Task: estimate the PBE+D3(BJ) result for a sheet of tin(II) oxide.
Answer: calculated minimum vertical band gap 2.801 eV

Q: What does r²SCAN give for In4NPAs2 (space group Pm, no. 6) (remark: doubtful: it includes the strain energy of another functional's geometry)?
A: The ΔHf is -0.20 eV/atom.

Measurements on HfTiO4 (Pbcn) find a density of 7.21 g/cm³.
Task: estimate the GGA-PBE result for hafnium titanate (space group Pc, no. 7).
Answer: a 4.885 Å, unit-cell parameter b 5.377 Å, lattice parameter c 5.044 Å, mass per unit volume 7.306 g cm⁻³, average distance from each atom to its closest neighbor 1.935 Å and cell angle beta (conventional cell) 94.90 degrees

Task: estimate the RPBE result for HfZr3C4 (space group C2/m, no. 12) ((010) biaxial strain, ε = +3%).
Answer: V/N 13.7 Å³ per atom

Q: What does LDA give for Cs2Ge2Cl3Br3 (space group Cm) (+1.5% shear strain between [001] and [010])?
A: The calculated minimum vertical band gap is 0.238 eV.

Task: estimate the vdW-DF-cx result for MgZnSSe (space group P3m1, no. 156) (remark: without LO-TO splitting).
Answer: maximum zone-center phonon frequency (no LO-TO splitting) 351 cm⁻¹

Q: What does r²SCAN give for wurtzite beryllium telluride?
A: The Voigt–Reuss–Hill shear modulus is 42.24 GPa, the Hill Young's modulus EH is 102.5 GPa, the stiffness matrix element C11 is 120.7 GPa, the stiffness matrix element C12 is 34.26 GPa and the stiffness matrix element C13 is 21.33 GPa.

Task: estimate the GGA-PBEsol result for Ag6ZnSn (space group Pmm2) (at 2.5 GPa).
Answer: N(E) within ~0.2 eV of EF 0.320 states/eV per atom

Task: estimate the GGA-PBEsol result for La2MnSiO6 (space group P4/mmm, no. 123).
Answer: total magnetic moment per atom 0.33 μ_B/atom

Q: What does GGA-PBE give for Co2RhAl (space group Immm)?
A: The N(E) within ~0.2 eV of EF is 0.962 states/eV per atom, the average vF is 2.558 10⁵ m/s, the spin polarization P close to the Fermi level is -63.59 % and the largest on-site spin moment is 1.648 μB.

Q: What does MACE-MPA-0 (machine-learned potential) give for copper iron tin selenide (space group Fmm2, no. 42) (-2.4% biaxial strain parallel to (100), zero out-of-plane strain)?
A: The elastic strain energy is 11.27 meV atom⁻¹ and the avg. in-plane stress (+ = tension) is -3.365 GPa.

Task: estimate the MACE-MPA-0 (machine-learned potential) result for KLaHf2O6 (space group Pmm2, no. 25).
Answer: incompressibility 144 GPa

Task: estimate the PBE+D3(BJ) result for Li2AuBi (space group F-43m, no. 216) (remark: without LO-TO splitting).
Answer: maximum zone-center phonon frequency (no LO-TO splitting) 293 cm⁻¹

Task: estimate the EAM (force field) result for PdAuPb4 (space group I422, no. 97) ((001) biaxial strain, ε = +1.2%) (remark: doubtful: it relaxed to a cell whose proportions differ from the given one's by over 8%).
Answer: elastic strain energy 1.335 meV atom⁻¹ and avg. in-plane stress (+ = tension) 0.693 GPa

Q: What does r²SCAN give for dinickel germanide (space group P6_3/mmc, no. 194)?
A: The N(E) within ~0.2 eV of EF is 0.587 states/eV per atom.

Task: estimate the LDA result for SiGe2P4 (space group P2_1/m, no. 11).
Answer: V/N 22.4 Å³ per atom

Q: What does BLYP give for ScZr2C3 (space group I4/mmm, no. 139) ((110) biaxial strain, ε = +1.5%)?
A: The V/N is 13.8 Å³ per atom.

Task: estimate the r2SCAN0 result for ScAlN2 (space group Pna2_1, no. 33).
Answer: calculated VBM–CBM gap 5.41 eV

Q: What does GGA-PBEsol give for Y3Sc4GaN8 (space group Pmmm, no. 47)?
A: The V/N is 12.2 Å³ per atom.

Task: estimate the GGA-PBEsol result for Fe2ZrSi2 (space group I4/mmm, no. 139) ((001) biaxial strain, ε = -2.4%).
Answer: lattice strain perpendicular to the (001) planes 2.679 %

Task: estimate the GGA-PBEsol result for Pb5ZnS5Se (space group P2, no. 3).
Answer: calculated VBM–CBM gap 0.65 eV

Q: What does GGA-PBEsol give for BaPbNb2O6 (space group P4/mmm, no. 123) (at a pressure of 10 GPa)?
A: The N(E) within ~0.2 eV of EF is 0.276 states/eV per atom.

Task: estimate the GGA-PBE result for AgBi3 (space group Pm-3m, no. 221).
Answer: V/N 28.9 Å³ per atom

Q: What does HSE06@PBE give for GeSi5N8 (space group Pm, no. 6) (uniaxial strain ∥ [010]: +3%)?
A: The calculated VBM–CBM gap is 4.91 eV.

Q: What does GGA-PBE give for HgZnGaP2 (space group P2/m, no. 10)?
A: The avg. NN distance at the P site (2 neighbors) is 2.370 Å.

As measured, unstrained BeO (P63mc) has a band gap of 10.6 eV.
Q: What does HSE06@PBE give for wurtzite beryllium monoxide (+3% strain along the [0001] axis, no transverse cell relaxation)?
A: The calculated VBM–CBM gap is 9.11 eV.

Task: estimate the GGA-PBE result for Pb2HfTiO6 (space group Amm2, no. 38).
Answer: V/N 13.8 Å³ per atom

Q: What does GGA-PBEsol give for Ni3CuAl4 (space group P4/mmm, no. 123) (uniaxial strain ∥ [001]: +3%)?
A: The a is 4.018 Å, the lattice parameter c is 5.987 Å, the mass per unit volume is 5.970 g cm⁻³, the average distance from each atom to its closest neighbor is 2.495 Å, the shortest Cu–X distance (X in the first shell) is 2.527 Å and the maximum first-shell Cu–neighbour separation r_max is 2.527 Å.

Task: estimate the LDA result for HgZnS2 (space group Cm) (-1.5% uniaxial strain along [010]).
Answer: V/N 21.6 Å³ per atom

Q: What does AM05 give for Cd5S2SeTe2 (space group I-4m2) (-1.2% uniaxial strain along [001])?
A: The V/N is 29.4 Å³ per atom.

Q: What does GGA-PBE give for niobium tetratelluride (space group P4/mcc, no. 124)?
A: The stiffness matrix element C44 is 12.18 GPa.

Task: estimate the GGA-PBEsol result for AgCuAs2S2 (space group Pmn2_1, no. 31) (uniaxial strain ∥ [100]: -0.5%).
Answer: V/N 20.7 Å³ per atom